Task: estimate the LAK on r²SCAN geometries result for an O atom (bonded to 3 In; 3.54 Å from the defect) at interstitial H (charge -1; as H on metal; nearest metals Ga at 1.7 Å, In at 1.9 Å, Zn at 2.8 Å, Zn at 2.9 Å and Zn at 3.2 Å) in amorphous indium gallium zinc oxide with an atomic ratio of In:Ga:Zn = 1:1:2 (remark: such values missed their lab check; a learned potential made the glass; usually not the lowest form at this charge).
Answer: quadrupole coupling C_Q of ¹⁷O 5.42 MHz

Q: What does DD-r²SCAN give for silver substituting for gallium in zincblende GaP (net spin moment: 3 μB for charge +1, 2 μB for charge 0) (remark: the spin is unsure; such values missed their lab check)?
A: The emission width at 0 K (electron capture at charge +1) is 0.13 eV.

Q: What does HSE06 give for the B_C–H complex near the interface between SiO2 and the polar faces of 4H-SiC (6.4 Å deep in 4H-SiC, interface 1, Si-face (0001) 4H-SiC/SiO2) (remark: one site in one model; not checked against measurements)?
A: The passivation reaction energy (negative if exothermic) exchanging atoms with H2 molecules (Fermi level at mid-gap of 4H-SiC) is 0.53 eV.

Q: What does r2SCAN give for a Zn atom (bonded to 5 O; 2.60 Å from the defect) at interstitial H (charge -1; as a hydroxyl; nearest metals Ga at 2.4 Å, Zn at 2.6 Å, Zn at 2.7 Å, Zn at 2.8 Å and Zn at 2.8 Å) in amorphous gallium zinc oxide with an atomic Ga:Zn ratio of 1:5 (remark: such values missed their lab check; a learned potential made the glass; metals trap two of the electrons, and in HSE06 such forms are almost never as stable as charge +1; includes a lasting rearrangement of the glass)?
A: The quadrupole coupling C_Q of ⁶⁷Zn is -18.1 MHz and the field-gradient asymmetry η is 0.65.

Task: estimate the harmonic transition-state theory on optB88-vdW//rev-vdW-DF2 result for the reaction AlH2(EtCp)* → AlH(EtCp)* + H* on Al/Co-terminated CoAl(110) (remark: the same calculation in rev-vdW-DF2 missed its lab check on barriers; an adsorbate's ring lies on the surface, and has nearly left its metal).
Answer: log10 of the forward rate constant in s⁻¹ (200 °C) 12.7, log10 of the forward rate constant in s⁻¹ (300 °C) 12.8, log10 of the forward rate constant in s⁻¹ (400 °C) 12.8 and log10 of the backward rate constant in s⁻¹ (300 °C, per site at unit coverages) 13.0

Task: estimate the r²SCAN ΔSCF on r²SCAN+rVV10 geometries result for a Si atom (in Cl2Si; bonded to 2 Cl, and to 3 N of the surface) of the adsorbed product of the step SiCl3* → SiCl2* + Cl* (earlier: Si2Cl6 dissociates at its bond to SiCl3; SiCl3 = trichlorosilyl) on bare β-Si3N4(0001) (coverage 0.67 per nm²) (remark: its lab check passed, but had no case like this; the surface is metastable, as it has a lower form; the product may have lower forms).
Answer: core-level Si 2p3/2 binding energy (from the vacuum level of the adsorbate-free surface, calibrated to one measured line) 109.05 eV, core-level Si 2p3/2 binding-energy shift (relative to the substrate's own line) 2.25 eV, initial-state part of the Si 2p3/2 shift (relative to the substrate's own line) 2.60 eV and final-state (screening) part of the Si 2p3/2 shift (relative to the substrate's own line) -0.35 eV

Q: What does r²SCAN+rVV10 give for α-In2Se3-type Al2SeTe2 QL, atomic order Se-Al-Te-Al-Te (bottom first) (polar form: 4-fold metal down, uniform switching, fixed cell, starting 4-fold down and 6-fold up, s = path length over all atoms) (remark: not checked against measurements)?
A: The energy relative to the start at s = 4.93 Å is 81.9 meV per 5-atom cell.

Q: What does r2SCAN give for the sulfur interstitial in orthorhombic Ni2Si (space group Pnma) (alternative low-energy site, S coordinated by 4 Ni and 2 Si, host Si displaced off lattice sites, 1.04 Å from the nearest ideal Si site)?
A: The shortest S-Ni distance is 2.03 Å and the shortest S-Si distance is 2.05 Å.

Task: estimate the r²SCAN with semicore states result for an O atom (bonded to 2 Ga and 2 Zn at 1.92 to 2.14 Å) (the lower in coupling of 2 such) in amorphous gallium zinc oxide with an atomic Ga:Zn ratio of 1:1 (undefected host, quenched structure no. 4) (remark: such values missed their lab check; a learned potential made the glass).
Answer: quadrupole coupling C_Q of ¹⁷O 1.63 MHz

Task: estimate the r²SCAN on HSE06 geometries result for a substitutional nickel dopant in cubic C (space group Fd-3m) (charge +1, spin 1/2, about C2v symmetry, nucleus: C with 3 C at 1.47 to 1.52 Å and 1 Ni at 1.75 Å, 1.75 Å from the atom with the most spin, mean of 2 alike).
Answer: net spin on the atom (in its Voronoi cell) 0.219 electrons

Task: estimate the r²SCAN+rVV10 result for the reaction SiH3(NiPr2) → SiH3* + NiPr2* (dissociative adsorption) on Cu(111) clean surface (0.88 nm² simulation cell).
Answer: Bader charge of the reacting Cu atom at the transition state 0.23 e, Bader charge of the reacting Si atom at the transition state 1.94 e and Bader charge of the reacting N atom at the transition state -1.04 e

Task: estimate the PBEsol on HSE06 geometries result for fluorine substituting for oxygen neighboring fluorine substituting for oxygen in theta-Al2O3 (charge +1, spin 1/2, on the O site with 3 Al at a mean 1.83 Å and the O site with 3 Al at a mean 1.79 Å, about C1 symmetry, nucleus: F with 3 Al at 1.84 to 1.98 Å, part of the defect, 1.9 Å from the atom with the most spin) (remark: this charge is never the stable one).
Answer: net spin on the atom (in its Voronoi cell) 0.105 electrons